Simulation summary

The (110) surface plane of NbO-type tungsten mononitride (d_slab = 3.9 Å) was studied in rMS-RPBEl, where its D(E) averaged from about 0.2 eV below to about 0.2 eV above E_F equals 0.789 states/eV per atom.